Simulation summary

aqueous-phase oxidation of the Si-Si bond of SiH(OSiH₃)₂-SiH₃ (Si native-oxide cluster model) by H₂O₂ + HF (3 additional explicit water molecules, 1 M preassociated etchant, single-step oxidation) was studied in ωB97M-V/SMD//B3LYP-D4 (remark: this method missed its lab check; the change with temperature is unreliable), where its maximum Gibbs energy rise from the reactants or any minimum to a later transition state at 80 °C equals 120.2 kJ mol⁻¹ and its log₁₀(k_TST/s⁻¹) per bond (80 °C, [preassociated etchant] = 1 M) equals -4.9.